Formula & Symmetry & Case & Functional & Remark & Volume [Å³ per atom] \\
\hline
Ge2SnSiO8 & Pmmm & - & MACE-MPA-0 (machine-learned potential) & - & 10 \\
Ta2MoSi2C5 & P3m1 & P3m1 order with 21% unlike pairs & PET-OMAD-S (machine-learned potential) & - & 12 \\
Cd3Sn4GeO8 & Pm & at 3 GPa & r2SCAN+rVV10 & doubtful: this method may have relaxed the cell to another structure than the given one & 16 \\
Ag2MgGeTe4 & C2, no. 5 & - & PBEsol & - & 31 \\
Sn2ZnO5 & C2/c, no. 15 & - & rigid-ion Morse (force field) & - & 14 \\
AuS2Cl & C2221, no. 20 & -0.5% [100] uniaxial strain & rev-vdW-DF2 & - & 24 \\
AgCrTi2 & P4/mmm, no. 123 & - & vdW-DF3-opt2 & - & 15 \\
PbCs2Cl4 & C2/m, no. 12 & - & WC & - & 34 \\
Zn4HgS3Se2 & Imm2, no. 44 & biaxially strained by -1.2% in the (100) plane & HSE06 & - & 22 \\
La2Zn5Ga3 & P-4m2 & - & r2SCAN & - & 20 \\
Ni2NbTaSi2 & Pmn21, no. 31 & at 8 GPa & r2SCAN & - & 13 \\
Nb2WS2Se4 & P3m1 & - & r2SCAN+D3(BJ) & - & 21 \\